First-principles data

amorphous In-Zn-O with In:Zn = 2:1, O atom (bonded to 3 In; 2.71 Å from the defect) at interstitial H (charge -1; as H on metal; nearest metals In at 1.9 Å, In at 2.0 Å, Zn at 2.9 Å, In at 3.1 Å and In at 3.1 Å); r2SCAN meta-GGA (remark: not checked against measurements; a learned potential made the glass; usually not the lowest form at this charge; without the cell's charged background, about 0.2 eV higher per unit of positive charge; with the core hole its sign may differ); initial-state O 1s binding-energy shift (relative to its element's mean in the defect-free film): 0.00 eV; initial-state O 1s binding-energy shift (relative to the same atom without the defect): -0.01 eV
amorphous InGaZnO4 (a-InGaZnO4), O atom (bonded to 1 Ga and 3 Zn; 2.88 Å from the defect) at an O vacancy with one H 2.3 Å away (charge +1; as H on metal; the missing O was bonded to 1 In, 1 Ga and 2 Zn; the metals nearest to the vacant site are Ga at 2.0 Å, Zn at 2.2 Å, Zn at 2.4 Å, In at 3.0 Å and Ga at 3.1 Å); r2SCAN meta-GGA (remark: not checked against measurements; a learned potential made the glass; without the cell's charged background, about 0.2 eV higher per unit of positive charge; with the core hole its sign may differ); initial-state O 1s binding-energy shift (relative to its element's mean in the defect-free film): 0.98 eV; initial-state O 1s binding-energy shift (relative to the same atom without the defect): 0.21 eV
amorphous Ga-Zn oxide (Ga:Zn = 5:1), O atom (bonded to 3 Ga; 2.76 Å from the defect) at an O vacancy (charge 0; the missing O was bonded to 3 Ga; nearest metals Ga at 1.6 Å, Ga at 1.7 Å, Ga at 2.1 Å, Zn at 2.8 Å and Ga at 3.0 Å); r2SCAN meta-GGA (remark: not checked against measurements; a learned potential made the glass; with the core hole its sign may differ); initial-state O 1s binding-energy shift (relative to its element's mean in the defect-free film): 0.00 eV; initial-state O 1s binding-energy shift (relative to the same atom without the defect): -0.21 eV
amorphous In-Zn oxide (In:Zn = 5:1), O atom (bonded to 4 In; 2.93 Å from the defect) at an O vacancy with one H 2.1 Å away (charge -1; as H on metal; the missing O was bonded to 3 In; the metals nearest to the vacant site are In at 1.7 Å, In at 1.8 Å, In at 2.2 Å, In at 3.6 Å and In at 3.9 Å); r2SCAN meta-GGA (remark: not checked against measurements; a learned potential made the glass; the structure isn't a minimum in HSE06; metals trap two of the electrons, and in HSE06 such forms are almost never as stable as charge +1; without the cell's charged background, about 0.2 eV higher per unit of positive charge; with the core hole its sign may differ); initial-state O 1s binding-energy shift (relative to its element's mean in the defect-free film): -0.19 eV; initial-state O 1s binding-energy shift (relative to the same atom without the defect): -0.10 eV
amorphous mixed oxide of indium, gallium and zinc in the atomic proportions 10:1:1, O atom (bonded to 3 In and 1 Ga; 3.19 Å from the defect) at an O vacancy holding two H (charge 0; as two H on metals; the missing O was bonded to 2 In and 1 Ga; nearest metals In at 1.8 Å, In at 2.1 Å, Ga at 2.9 Å, In at 3.2 Å and In at 3.5 Å); r2SCAN meta-GGA (remark: not checked against measurements; a learned potential made the glass; with the core hole its sign may differ); initial-state O 1s binding-energy shift (relative to its element's mean in the defect-free film): -0.11 eV; initial-state O 1s binding-energy shift (relative to the same atom without the defect): -0.24 eV
amorphous In-Ga-Zn oxide (In:Ga:Zn = 3:2:1), O atom (bonded to 1 In, 1 Ga and 1 Zn; 2.54 Å from the defect) at an O vacancy holding one H (charge +1; as H on metal; the missing O was bonded to 2 In, 1 Ga and 1 Zn; nearest metals Ga at 1.9 Å, Zn at 2.1 Å, In at 2.3 Å, In at 2.7 Å and In at 3.2 Å); r2SCAN meta-GGA (remark: not checked against measurements; a learned potential made the glass; without the cell's charged background, about 0.2 eV higher per unit of positive charge; with the core hole its sign may differ); initial-state O 1s binding-energy shift (relative to its element's mean in the defect-free film): 0.35 eV; initial-state O 1s binding-energy shift (relative to the same atom without the defect): 0.05 eV
amorphous In-Ga-O with In:Ga = 1:1, O atom (bonded to 3 In and 1 Ga; 2.90 Å from the defect) at interstitial H (charge +1; as a hydroxyl; nearest metals Ga at 2.3 Å, Ga at 2.4 Å, Ga at 2.7 Å, Ga at 2.8 Å and In at 2.9 Å); r2SCAN meta-GGA (remark: not checked against measurements; a learned potential made the glass; without the cell's charged background, about 0.2 eV higher per unit of positive charge; with the core hole its sign may differ); initial-state O 1s binding-energy shift (relative to its element's mean in the defect-free film): 0.37 eV; initial-state O 1s binding-energy shift (relative to the same atom without the defect): 0.01 eV
amorphous In-Zn-O with In:Zn = 1:2, O atom (bonded to 1 In and 3 Zn; 3.24 Å from the defect) at interstitial H (charge -1; as a hydroxyl; nearest metals In at 2.5 Å, In at 2.6 Å, In at 2.8 Å, In at 2.9 Å and In at 3.3 Å); r2SCAN meta-GGA (remark: not checked against measurements; a learned potential made the glass; metals trap two of the electrons, and in HSE06 such forms are almost never as stable as charge +1; includes a lasting rearrangement of the glass; without the cell's charged background, about 0.2 eV higher per unit of positive charge; with the core hole its sign may differ); initial-state O 1s binding-energy shift (relative to its element's mean in the defect-free film): 0.07 eV; initial-state O 1s binding-energy shift (relative to the same atom without the defect): 0.09 eV
amorphous In-Ga-O with In:Ga = 3:1, O atom (bonded to 3 In; 2.83 Å from the defect) at interstitial H (charge -1; as a hydroxyl; nearest metals Ga at 2.3 Å, In at 2.7 Å, In at 2.8 Å, In at 2.9 Å and In at 3.1 Å); r2SCAN meta-GGA (remark: not checked against measurements; a learned potential made the glass; metals trap two of the electrons, and in HSE06 such forms are almost never as stable as charge +1; includes a lasting rearrangement of the glass; without the cell's charged background, about 0.2 eV higher per unit of positive charge; with the core hole its sign may differ); initial-state O 1s binding-energy shift (relative to its element's mean in the defect-free film): -0.35 eV; initial-state O 1s binding-energy shift (relative to the same atom without the defect): -0.11 eV
amorphous mixed oxide of indium, gallium and zinc in the atomic proportions 5:1:6, O atom (bonded to 3 In and 1 Zn; 3.93 Å from the defect) at interstitial H (charge -1; as a hydroxyl; nearest metals Zn at 2.4 Å, Zn at 2.4 Å, In at 2.6 Å, In at 2.7 Å and Ga at 3.1 Å); r2SCAN meta-GGA (remark: not checked against measurements; a learned potential made the glass; it may ionize in a larger cell; metals trap two of the electrons, and in HSE06 such forms are almost never as stable as charge +1; without the cell's charged background, about 0.2 eV higher per unit of positive charge; with the core hole its sign may differ); initial-state O 1s binding-energy shift (relative to its element's mean in the defect-free film): 0.10 eV; initial-state O 1s binding-energy shift (relative to the same atom without the defect): -0.16 eV
amorphous In-Ga-Zn oxide (In:Ga:Zn = 1:4:1), O atom (bonded to 1 In and 2 Ga; 2.65 Å from the defect) at interstitial H (charge -1; as H on metal; nearest metals Ga at 1.8 Å, In at 1.9 Å, Ga at 2.8 Å, Ga at 3.0 Å and Zn at 3.2 Å); r2SCAN meta-GGA (remark: not checked against measurements; a learned potential made the glass; usually not the lowest form at this charge; without the cell's charged background, about 0.2 eV higher per unit of positive charge; with the core hole its sign may differ); initial-state O 1s binding-energy shift (relative to its element's mean in the defect-free film): 0.19 eV; initial-state O 1s binding-energy shift (relative to the same atom without the defect): -0.34 eV
amorphous Ga-Zn-O with Ga:Zn = 1:5, O atom (bonded to 4 Zn; 2.70 Å from the defect) at an O vacancy holding one H (charge -1; as H on metal; the missing O was bonded to 1 Ga and 2 Zn; nearest metals Ga at 1.5 Å, Zn at 1.5 Å, Zn at 1.9 Å, Zn at 3.1 Å and Zn at 3.2 Å); r2SCAN meta-GGA (remark: not checked against measurements; a learned potential made the glass; it may ionize in a larger cell; metals trap two of the electrons, and in HSE06 such forms are almost never as stable as charge +1; without the cell's charged background, about 0.2 eV higher per unit of positive charge; with the core hole its sign may differ); initial-state O 1s binding-energy shift (relative to its element's mean in the defect-free film): -0.25 eV; initial-state O 1s binding-energy shift (relative to the same atom without the defect): -0.20 eV
amorphous In-Ga-O with In:Ga = 1:5, O atom (bonded to 1 In and 2 Ga; 3.10 Å from the defect) at an O vacancy holding one H (charge -1; as H on metal; the missing O was bonded to 1 In and 2 Ga; nearest metals Ga at 1.4 Å, Ga at 1.6 Å, In at 2.4 Å, Ga at 2.9 Å and Ga at 3.4 Å); r2SCAN meta-GGA (remark: not checked against measurements; a learned potential made the glass; metals trap two of the electrons, and in HSE06 such forms are almost never as stable as charge +1; without the cell's charged background, about 0.2 eV higher per unit of positive charge; with the core hole its sign may differ); initial-state O 1s binding-energy shift (relative to its element's mean in the defect-free film): 0.41 eV; initial-state O 1s binding-energy shift (relative to the same atom without the defect): 0.05 eV
amorphous In-Ga-O with In:Ga = 1:2, O atom (bonded to 1 In and 2 Ga; 2.61 Å from the defect) at an O vacancy holding two H (charge 0; as two H on metals; the missing O was bonded to 3 Ga; nearest metals Ga at 1.9 Å, Ga at 2.3 Å, Ga at 2.7 Å, Ga at 3.0 Å and Ga at 3.3 Å); r2SCAN meta-GGA (remark: not checked against measurements; a learned potential made the glass; includes a lasting rearrangement of the glass; with the core hole its sign may differ); initial-state O 1s binding-energy shift (relative to its element's mean in the defect-free film): -0.82 eV; initial-state O 1s binding-energy shift (relative to the same atom without the defect): -0.53 eV
amorphous In-Ga-Zn oxide (In:Ga:Zn = 2:3:1), O atom (bonded to 3 In and 1 Zn; 3.41 Å from the defect) at an O vacancy with one H 2.0 Å away (charge -1; as H on metal; the missing O was bonded to 1 In and 2 Ga; the metals nearest to the vacant site are In at 1.5 Å, Ga at 2.0 Å, Ga at 2.6 Å, Zn at 3.3 Å and Ga at 3.4 Å); r2SCAN meta-GGA (remark: not checked against measurements; a learned potential made the glass; it may ionize in a larger cell; metals trap two of the electrons, and in HSE06 such forms are almost never as stable as charge +1; without the cell's charged background, about 0.2 eV higher per unit of positive charge; with the core hole its sign may differ); initial-state O 1s binding-energy shift (relative to its element's mean in the defect-free film): 0.18 eV; initial-state O 1s binding-energy shift (relative to the same atom without the defect): -0.38 eV
amorphous mixed oxide of indium, gallium and zinc in the atomic proportions 1:2:1, O atom (bonded to 3 Ga; 3.82 Å from the defect) at interstitial H (charge +1; as a hydroxyl; nearest metals Ga at 2.5 Å, Ga at 2.5 Å, Zn at 2.9 Å, In at 3.0 Å and In at 4.0 Å); r2SCAN meta-GGA (remark: not checked against measurements; a learned potential made the glass; includes a lasting rearrangement of the glass; without the cell's charged background, about 0.2 eV higher per unit of positive charge; with the core hole its sign may differ); initial-state O 1s binding-energy shift (relative to its element's mean in the defect-free film): 0.74 eV; initial-state O 1s binding-energy shift (relative to the same atom without the defect): 0.08 eV